V_O + F near the interface of a-Al₂O₃ on a-SiO₂, d_int = 1.7 Å (in a-SiO₂, from interface #1) by r2SCAN (remark: one site in one model; shallow levels aren't counted; includes a wider rearrangement of the stack) → thermodynamically stable charge state with EF at the valence band maximum of amorphous Al₂O₃ 1 e, defect charge state with the Fermi level at the conduction band edge of amorphous Al₂O₃ -1 e
the gas-phase reaction cyclo[CH2CH2CHCHCHCHCHCH] → cyclo[CH2CHCHCHCHCHCHCH] + H by a collision-limit estimate on ωB97M-V//PBE0-D3(BJ) with Lindemann falloff (remark: not checked against measurements) → common logarithm of an upper bound to k in s⁻¹ at 300 °C, N₂ bath gas at 100 Pa -5.3
HfH(NH) adsorbed on Hf/N-terminated HfN(100) by rev-vdW-DF2 → intramolecular N–H bond length of the adsorbed species 1.02 Å
CH₃C(C)(O)O* dissociation into CH₃C(O)O* and C* on Ir(100) by harmonic transition-state theory on optB88-vdW//rev-vdW-DF2 (remark: the same calculation in rev-vdW-DF2 missed its lab check on barriers) → decadic logarithm of the forward rate coefficient in s⁻¹ at 200 °C 9.7, decadic logarithm of the forward rate coefficient in s⁻¹ at 300 °C 10.4, decadic logarithm of the forward rate coefficient in s⁻¹ at 400 °C 10.8, log10 kb (s⁻¹ per site, unit coverages) at 300 °C -3.9
reaction SiH₃CH₃* → SiH₂CH₃* + H* on Si-terminated Mo₃Si(110) precovered with 3.7 N(CH₃)₂ per nm², cell cross-section 1.35 nm^2 by RPBE//rev-vdW-DF2 (remark: not checked against measurements; the layer rearranges into a higher form than its reference, and a lower one may exist; the search may have missed a lower arrangement of the layer) → ΔE_rxn (species adsorbed separately) 0.02 eV
the gas-phase protolysis IrCl(CO)3 + H2O2 → Ir(OOH)(CO)3 + HCl by ωB97X-D3(BJ) → activation entropy at 298 K and 1 bar relative to the separated reactants on the singlet surface -175.7 J/(mol K), ΔZPE‡ (singlet, relative to separated reactants) 3.5 kJ mol⁻¹
non-crystalline silicon oxycarbide containing 9 atom % C but no H (simulation cell Si₄₂C₁₀O₆₄), reaction Si-O + HBr → Si-Br + H-O of one molecule with one Si-O bond, for one 1.65 Å Si–O bond selected for low transition-state energy, attacked Si coordinated by 3 O and 1 C, leaving O by 2 Si, Si–O–Si angle 92° by transition-state theory on r2SCAN+rVV10 (remark: not checked against measurements; the glass is a bond-switching model; the highest of 2 saddles; no tunnelling or back reaction) → log10 of the pre-exponential factor in s⁻¹ at 25 °C, including the zero-point contribution 12.7, log10 of the first-order rate constant in s⁻¹ at 400 °C for a molecule adjacent to the bond 8.6, log10(r/s⁻¹) for the per-bond rate r at 400 °C and an equilibrium gas pressure of 1 bar 5.2, log10 of the pre-exponential factor in s⁻¹ at 400 °C, including the zero-point contribution 12.5, log10 of the first-order rate constant in s⁻¹ at 900 °C for a molecule adjacent to the bond 10.3, log10(r/s⁻¹) for the per-bond rate r at 900 °C and an equilibrium gas pressure of 1 bar 5.4
monolayer CuInP₂Se₆ in the CuInP₂S₆ structure, Pup state at a biaxial strain of -2%, relaxed from a polar geometry by PBEsol (remark: not checked against measurements; another form is lower than the polar one) → Ev vs. top-surface vacuum level -5.171 eV, conduction band minimum relative to the top vacuum level -4.139 eV
transition structure of the aqueous acid hydrolysis (H₃O⁺) of Sc-N in the Sc(OH)F(H₂O)-NHSc(OH)₂(H₂O) model cluster of ScN, 3 further explicit waters, etchant at 1 mol/L, hydrolysis; at this point: Sc-N breaks and H transfer by ωB97M-V/SMD//B3LYP-D4 → Sc(central)–N(leaving) Wiberg index 0.12, IAO partial charge of the central Sc 1.43 e, charge of the departing N atom in the intrinsic atomic orbital basis -1.01 e
the reactant complex of the gas-phase abstraction Rh(EtCp)(chd) + CH3 → Rh(cyclo[CH2CHCHCHCHCH])(EtCp) + CH4, doublet; chd: 1,3-cyclohexadiene by ωB97M-V//ωB97X-D3(BJ) (remark: not checked against measurements) → enthalpy minus the summed enthalpies of the isolated reactants, all at 298 K -2.2 kJ mol⁻¹
(100) facet of LiF, top Li atom (originally bonded to 5 F) carrying 1 dmae (the surface has 1 F fewer; dmae = 2-dimethylaminoethoxide), 1.18 nm^2 surface supercell by r2SCAN+rVV10 → Bader charge of the Li atom 0.91 e, overall QTAIM (Bader) charge of the ligands -0.89 e, outward displacement of the Li atom 0.22 Å, minimum Li-surface bond length 2.00 Å, residual coordination number of the Li atom to the surface 4
hafnium oxide [Pca2₁], complex formed by a silicon atom occupying a hafnium lattice site and an oxygen interstitial (Si_{Hf}–Oᵢ), charge -1, spin 1/2, about C1 symmetry, nucleus: Si with 6 O at 1.75 to 2.00 Å, part of the defect, 1.76 Å from the atom with the most spin by HSE06 (remark: this charge is never the stable one; the electron may be partly the host's own; the isotropic part lacks core polarization) → weakest principal silicon-29 hyperfine coupling 16.8 MHz, ²⁹Si A-tensor principal component of second-largest magnitude 19.3 MHz, ²⁹Si principal hyperfine coupling constant of largest magnitude 19.6 MHz
amorphous In-Ga-Zn oxide (In:Ga:Zn = 1:3:2), Ga atom (bonded to 4 O; 3.29 Å from the defect) at interstitial H (charge +1; as a hydroxyl; nearest metals Ga at 2.4 Å, In at 2.6 Å, Ga at 2.7 Å, Zn at 2.9 Å and Ga at 3.2 Å) by HSE06 on r2SCAN geometries (remark: such values missed their lab check; a learned potential made the glass) → ⁷¹Ga quadrupole coupling constant (C_Q) 13.9 MHz
interstitial B at the coincidence interface of Si-terminated CoSi2(111) with β-Si3N4(0001), one solute atom per 0.49 nm², matched at 4:1 surface cells, rotated by 0°, Si3N4 strained by -1.2% and -1.2% by r2SCAN (remark: not checked against measurements; an idealized interface, with no sites tried inside the Si3N4; it's nearly two separate defects in one place; depends on the coverage, as the cell is narrow; the fracture surfaces are metastable) → free-surface segregation energy from its most stable form, which pushes one Co off its site into an interstice, in bulk CoSi2 (negative if bound) (solute on the CoSi2 fracture surface) -0.27 eV
O vacancy filled by one H in amorphous In-W-Zn oxide, In:W:Zn atomic ratio 3:1:2, q = -1, d(H–Zn) = 1.66 Å, d(H–In) = 1.82 Å, d_min(H···O) = 2.39 Å by r2SCAN (remark: a learned potential made the glass; this method's wavenumbers just missed their lab check) → ω_max of H (harmonic) 1800 1/cm, QTAIM charge of H -0.42 e
phosphosilicate glass with one P to eight Si (modelled as Si32P4O74), reaction P-O + HBr → P-Br + H-O of one molecule with one P-O bond, at one 1.55 Å bond picked as typical, with the attacked P bonded to 4 O, and the leaving O to 1 P and 1 Si at an angle of 152° to the bond, with the molecule beside it, before it reacts by r2SCAN+rVV10 (remark: the glass is a bond-switching model) → interatomic distance from the attacked P center to the leaving-group O 1.55 Å, internuclear distance r between the attacked phosphorus and the bromine of the attacking molecule 3.47 Å, separation between the incoming molecule's Br and the transferred H 1.65 Å, distance of the transferred hydrogen atom from the leaving oxygen atom 2.86 Å
ordered Ga₀.₇₅Al₀.₂₅P [P-43m], sodium atom occupying an aluminum lattice site (Na_{Al}), ordered alloy, under the most favorable growth conditions for the defect, Δμ_Na = -0.71 eV and Δμ_Al = -1.18 eV relative to the elemental phases by r2SCAN with HSE06 band edges (remark: an unsure finite-size correction; not checked against measurements) → formation energy at the VBM for charge state +4 3.26 eV
Zn at the Σ3 (112)[1-10] symmetric tilt grain boundary (coherent twin) in bcc W, substituting for W, 8.13 solute atoms per nm² by PBEsol + Landauer transport (remark: the same calculation in r2SCAN missed its lab check on pure metals' clean boundaries; may not be converged) → excess specific resistance relative to the clean boundary 0.572 fΩ m², resistance-area product 1.54 fΩ m², average electron reflection coefficient 58.6 %, G/A (Landauer) 0.3815 ×10¹⁵ S/m²
amorphous In-Ga-Zn oxide (In:Ga:Zn = 2:1:3), In atom (bonded to 6 O at 2.05 to 2.48 Å), defect-free, quenched sample 7 by r2SCAN with semicore states (remark: such values missed their lab check, which had only other elements; a learned potential made the glass) → nuclear quadrupole interaction constant C_Q(¹¹⁵In) -368 MHz
gas-phase oxygen atom transfer reaction Rh(CH₂CHCH₂)(CO)₂ + N₂O → RhO(CH₂CHCH₂)(CO)₂ + N₂ by ωB97X-D3(BJ) (remark: a species has a lower, rearranged form) → r_Rh–O (new bond in product 1) 1.80 Å, Rh-O Mayer BO (bond formed, product 1) 1.38, q_Hirshfeld(Rh) in product 1 0.34 e
bare (10-10) face of AlN, surface Al atom (bonded to 3 N, and to N of the adsorbate; level with the adsorbate-free surface's top heavy atom; one of 2 alike) beside adsorbed HfCp(NMe2)3 (with a ligand detached from its metal), adsorbate coverage of 0.59 per nm² by HSE06 ΔSCF on r2SCAN+rVV10 geometries (remark: its lab check passed, but had no case like this; partly dissociated, with a bond stretched by over 18%; at best metastable, as a reacted form is lower) → Al 2p3/2 core-level shift with respect to the substrate line 0.56 eV
Si₃Ge (P-4m2) doped with beryllium to 7.5×10²⁰ cm⁻³ (2.08% of the silicon sites), ordered alloy, periodic neutral dopants, site beside 2 Si and 2 Ge, undoped r2SCAN lattice, site symmetry mm2, no SOC by r2SCAN (remark: not checked against measurements; another form is close in energy, and other methods may prefer it) → hole–dopant scattering potential (rms matrix element × cell volume) for states 0.57 Å⁻¹ apart and 0.32 eV from the band edge 100 eV Å³
amorphous In-Ga-Zn-O (In:Ga:Zn = 2:3:1), Ga atom (bonded to 5 O; 3.33 Å from the defect) at interstitial H (charge -1; as H on metal; nearest metals In at 1.7 Å, In at 3.0 Å, Ga at 3.1 Å, Ga at 3.3 Å and Ga at 3.6 Å) by HSE06 on r2SCAN geometries (remark: such values missed their lab check; a learned potential made the glass; usually not the lowest form at this charge) → ⁷¹Ga quadrupole coupling constant (C_Q) -10.5 MHz
gallium nitride, complex formed by an iron atom occupying a gallium lattice site and a magnesium atom occupying a gallium lattice site (Fe_{Ga}–Mg_{Ga}), most stable configuration of each charge state by HSE06 (remark: not checked against measurements) → relaxation volume ΔV_rel of the -1 charge state, Fermi energy at the valence band edge 3.9 Å^3, trace of the relaxation volume tensor for q = -1, EF at the CBM -2.2 Å^3, rate of change of the formation energy with equibiaxial tensile strain in (001), charge -1, Fermi level at the top of the valence band -72 meV/%, strain derivative of the defect formation energy under uniaxial tension along [100], charge state -1, Fermi level at the VBM -24 meV/%